VNa₃OS₃ in Cmc2₁, #36, (1 1 0) face, top layer NaS, then Na | r²SCAN | filled surface-state level above E_v: 0.21 eV | isotropic surface stress f (tensile positive): 0.1 N/m
SrSnS2 in P21/c, (001) surface, ending in S over Sn | r2SCAN+rVV10 | filled surface-state level above E_v: 0.13 eV | depth of empty surface states below the conduction band minimum: 0.24 eV | isotropic surface stress f (tensile positive): 0.4 N/m